Simulation summary

When a complex of a C atom occupying a N lattice site and an Y atom occupying an Al lattice site in AlN (charge 0, spin 1/2, about C3v symmetry, nucleus: Al with 3 N at 1.88 to 1.89 Å and 1 C at 1.94 Å, 1.94 Å from the atom with the most spin, mean of 3 alike) is calculated with HSE06 (remark: the isotropic part lacks core polarization), the aluminum-27 A-tensor principal value closest to zero is -26.3 MHz, the principal ²⁷Al hyperfine coupling of second-largest magnitude is -29.8 MHz and the aluminum-27 A-tensor principal value with the largest magnitude is -30.8 MHz.
We ran HSE06 on a complex of a F atom occupying an O lattice site and a Mg atom occupying an Al lattice site in θ-Al2O3 [No. 12] (charge +1, spin 1/2, on the O site with 3 Al at a mean 1.83 Å and the Al site with 6 O at a mean 1.93 Å, about C1 symmetry, nucleus: Al with 4 O at 1.73 to 1.83 Å, 1.83 Å from the atom with the most spin) (remark: HSE06, which gave the structure, may spread the hole too far; the isotropic part lacks core polarization) and found that its aluminum-27 A-tensor principal value closest to zero is -19.4 MHz, its principal ²⁷Al hyperfine coupling of second-largest magnitude is -23.3 MHz and its aluminum-27 A-tensor principal value with the largest magnitude is -23.4 MHz.